Computed values

Calculations on Ag substituting for Ta in Ta2Si (I4/mcm) (1 in 16) with HSE06 hybrid DFT yield a density of states within about 0.4 eV of the Fermi level of 0.406 states/eV per atom.
Calculations on a neutral N vacancy (site 1 of 4) in ordered Sn1.5Si1.5N4 (C2) (28-atom supercell) with mBEEF yield a calculated widest gap near the Fermi level of 0.947 eV and a calculated gap between filled and empty levels of 0.289 eV.
Calculations on a Zr dopant on a Ca site in calcium copper oxide CaCu2O3 (Pmmn) (1 out of 8) with r2SCAN+rVV10+SOC yield a density of states within about 0.4 eV of the Fermi level of 0.302 states/eV per atom.
Calculations on a sheet of cobalt chloride CoCl3 (C2/m) (3-layer) with rVV10 yield an ionization potential of 6.71 eV.
With MACE-MPA-0 (machine-learned potential), we obtain for Pb2SnSSe2 (I4/mmm) a volume of 28.6 Å³ per atom.
Calculations on a neutral Br vacancy (site 1 of 2) in FrNbOBr4 (C2) (35-atom cell) with RS-DDH (remark: doubtful: the result may have an error that comes from the set-up or the analysis) yield a largest spin moment on one atom of 0.432 μB.
With vdW-DF-C09, we obtain for neutral C in an interstitial position in La2AuGa7 intermetallic (P-4m2) (30-atom supercell) a density of states within about 0.4 eV of the Fermi level of 0.313 states/eV per atom.
Calculations on Pb3SnSe2Te2(010) (Cm) (d_slab = 6.6 Å) with HSE06 hybrid DFT yield a surface energy of 0.37 J/m².
Calculations on a Pd dopant on a Zn site (6-fold site) in SrZn5 intermetallic (P6/mmm) (1 out of 30) with HSE06 hybrid DFT (remark: doubtful: it includes the strain energy of another functional's geometry) yield a substitution energy of -1.10 eV.
With HSE06 hybrid DFT, we obtain for N substituting for S in YAsS (Pnma) (1 in 16) a calculated gap between filled and empty levels of 0.000 eV.
Calculations on the (100) surface of Ir2CoNi (I-4m2) (3.6 Å film) with r2SCAN meta-GGA yield a calculated band gap of 0.00 eV.
With PET-OMAD-S (machine-learned potential), we obtain for the barium strontium nickel oxide BaSrNi2O6 (P-6m2) (remark: doubtful: the cell and its end members may not have kept one structure) an energy of mixing from BaNiO3 and SrNiO3 in the P63/mmc structure of 11.02 meV/atom.